Calculated properties

We ran r2SCAN+rVV10 on MgS (F-43m) and found that its calculated band gap is 4.11 eV.
When RbIrS2 (R3m) is calculated with evGW0@PBEsol, the calculated band gap is 2.02 eV.
When SrClI (P3m1) is calculated with DFT-HSE06, the calculated band gap is 5.20 eV.
We ran TASK on Mg5S3SeTe (Imm2) (at 2 GPa) and found that its calculated band gap is 3.58 eV.
We ran DFT-r2SCAN on ZnSiSb2 (Pna2_1) and found that its calculated band gap is 0.65 eV.
When MnFeSi8 (Cmmm) is calculated with BEEF-vdW, the calculated band gap is 0.00 eV.
We ran PBEsol0+SOC on Sr2SnS3Se (Ama2) and found that its calculated band gap is 3.87 eV.
We ran DFT-HSE06 on LiSr2CuBi2 (P-6m2) and found that its calculated band gap is 0.42 eV.